Calculated properties

We ran MEAM (force field) on 6H-SiC (No. 186) (+0.8% uniaxial strain along [0001]) and found that its strain energy is 0.995 meV per atom and its stress along the uniaxial loading direction (positive for tension) is 3.833 GPa.